Simulation summary

crystal, space group, method, remark, bulk modulus [GPa]
K₄Mg₄As₂BiSb, I4mm, PBEsol, -, 25
Ti₃WCu₂, P4/mmm, PET-MAD-S 1.6 (machine-learned potential), -, 135
barium zincate, P3₁21, MACE-MPA-0 (machine-learned potential), -, 79
Sc₇Hf₂, P3̄1m, PET-OMAD-S (machine-learned potential), -, 58
RhAu₂Zn₃, P4/mmm, PET-OMAD-S (machine-learned potential), -, 145
SrCuO2, Cmmm, PBEsol, -, 123
KPbP, P6₃mc, PBEsol, -, 25
Pb₂Sn₄TeSSe₄, Cmmm, PBEsol, -, 53
Mg3Lu2ScN3O3, C2/m, r²SCAN, -, 176
Pd3Au3Ag, P63/m, PBEsol, -, 176
MgHf2In3, Cmmm, PBEsol, -, 91
Fe₃Pt₄Ni₄, Immm, SevenNet-0 (machine-learned potential), doubtful: it relaxed to a cell whose proportions differ from the given one's by over 8%, 159
MgPt4Ni3Pd, Fmm2, MACE-MPA-0 (machine-learned potential), -, 182
Ca2PbBr6, P-31m, PBEsol, -, 27
Ti₂MoNi, P4/mmm, EAM (force field), -, 139
Cs₂NbCl₄I₂, I4/mmm, PBEsol, -, 11
Au7Sb3, C2/m, PBEsol, -, 122
Sc₃Ti₅N₈, R3̄m, HSE06, -, 274
Ga₆Te₃SeS₂, Cm, rVV10, -, 25
Ti₃Ir₂CuGaAl₂, Amm2, PBEsol, -, 178
Li₂BeGe, Imm2, SevenNet-l3i5 (machine-learned potential), -, 73
Y₄Co₂Ni₆SiGe₇, I4̄2m, PET-OMat-S (machine-learned potential), -, 122
In₂F₃, C2/m, AM05, -, 36
ZnVO3, P-1, PBEsol, -, 58
Y₂Hf₂Ir₃, R3̄m, MACE-MPA-0 (machine-learned potential), -, 92
Ag₄Al₃, R3, r²SCAN, -, 103
Ba₂RhAgN, P4/mmm, r²SCAN, -, 60
Ba₂CdZnO₂S₂, P3m1, SevenNet-0+D3(BJ) (machine-learned potential), -, 57
CoCuO₃, R3̄, CHGNet 0.3.0 (machine-learned potential), -, 125
HfTiZrNi₄Si₄, Imm2, PBEsol, -, 188
Pt₂Ag₃, R3̄m, PET-MAD-S 1.6 (machine-learned potential), -, 142
WRu₅, P6̄2m, PBEsol, -, 343